{"formula": "Ag3TaF8", "sg": "C2/c", "xc": "r2SCAN+rVV10", "volume [Å³ per atom]": 13.2}